## MnSe (space group P63/mmc)
DFT-LDA results
enthalpy of formation: -0.4 eV per atom
experimental value: MnSe (Fm-3m): formation enthalpy = -172 kJ/mol